Simulation summary

At the PBE0@PBE level, the (100) surface of ZrO2 (P42/nmc) (3.6 Å film) shows an EA of 1.52 eV. In the lab, ZrO2 (phase not stated) shows an electron affinity of 2.4 eV.

At the r2SCAN+D3(BJ) level, Ga$_{2}$S$_{3}$(11-20) (R-3c) (6.2 Å film) shows an EA of 4.91 eV.

According to PBE0@PBE, FTeY(100) (P4/nmm) (12.2 Å film) has an EA of 2.91 eV.

According to PBE, the (001) surface of rutile GeO2 (P42/mnm) (4.4 Å film) has an EA of 6.36 eV.